r²SCAN gives AuCa2P [Fm-3m] an energy of formation of -1.0 eV per atom.
HSE06 gives InNi2Ag [P63/mmc] (remark: doubtful: it includes the strain energy of another functional's geometry) an energy of formation of 0.1 eV per atom.